[r2SCAN ΔSCF on r2SCAN+rVV10 geometries] clean InP(110) surface, surface P atom (bonded to 3 In, and to N of the adsorbate; 0.3 Å below the adsorbate-free surface's top heavy atom) beside reacted Sn(NMe2)4 (split into C6H18N3Sn (on In) and C2H6N (on P)), surface coverage 0.68 nm⁻² (remark: its lab check passed, but had no case like this; other products may be lower): core-level P 2p3/2 binding energy (from the vacuum level of the adsorbate-free surface, calibrated to one measured line) = 134.46 eV, core-level P 2p3/2 binding-energy shift (relative to the substrate's own line) = 1.14 eV, initial-state part of the P 2p3/2 shift (relative to the substrate's own line) = 0.74 eV, final-state (screening) part of the P 2p3/2 shift (relative to the substrate's own line) = 0.40 eV